Calculated properties

* Hf1 Mg2 O6 Ti1 (space group R3), +0.75% uniaxial deformation along [0001]: HSE06+BSE exciton binding energy (lowest direct state) 1.193 eV, energy of the first bright exciton 4.417 eV, n(589 nm) with excitonic effects 2.182
* C3 Ge5 (space group Cm), (001) in-plane biaxial strain of -1%: r2SCAN a 10.88 Å, lattice parameter b 3.375 Å, c lattice constant 6.274 Å, theoretical density 5.803 g/cm³, average nearest-neighbor distance 1.904 Å, shortest C–neighbor distance in the first coordination shell 1.559 Å
* O9 Pb1 Sn4 (space group C2): HSE06 theoretical density 6.227 g/cm³, average nearest-neighbor distance 1.988 Å, a 7.904 Å, lattice parameter b 11.73 Å, c lattice constant 5.315 Å, interaxial angle β in the conventional cell 116.6 °
* As1 Li1 Rh1 Sc1 (space group F-43m): r2SCAN50 cell volume per atom 14.2 A^3/atom